Simulation summary

silicon phosphide (C2/m, #12) was studied in r2SCAN+rVV10, where its mean Bader charge (Si) equals 1.49 e and its mean Bader charge (P) equals -1.49 e.

Pd2Al3 (I4/mmm, #139) was studied in DFT (r2SCAN), where its mean Bader charge (Pd) equals -2.12 e and its mean Bader charge (Al) equals 1.41 e.

CrFe4Pd (F-43m, #216) was studied in DFT (r2SCAN), where its mean Bader charge (Cr) equals 0.76 e, its mean Bader charge (Fe) equals -0.01 e and its mean Bader charge (Pd) equals -0.73 e.